First-principles data

[r2SCAN+rVV10] clean NiSi(010) surface (indexed in Pnma with b as the shortest axis), surface Ni atom (bonded to 3 Si, and to Si of the adsorbate; 0.1 Å below the adsorbate-free surface's top heavy atom) beside intact adsorbed SiH2, areal coverage of 0.89 per square nanometer (remark: the thin slab distorts; the surface is metastable, as it has a lower form; at best metastable, as a reacted form is lower; a bond of the surface opens): minimum bond distance r_min(Ni–Si) = 2.25 Å, longest Ni–Si bond length = 2.29 Å, Ni(surface)-Si(adsorbate) bond distance = 2.27 Å